Simulation summary

Within r²SCAN+rVV10, the band of the antisymmetric Si-O stretch of O bonded to two Si (one mode per cell) at the reacting site before the step O-SiMe3* + HfCl4 → O-HfCl3* + SiMe3Cl (earlier: SiMe3(NMe2) binds at O-H and loses NMe2 as HNMe2) on (101)-oriented alpha-cristobalite SiO2 with 4.9 Q3 Si-OH surface sites per nm² (simulation cell of 1.6 nm²) (remark: not checked against measurements) is found to have an infrared band strength per cell for out-of-plane polarisation of 350 km/mol.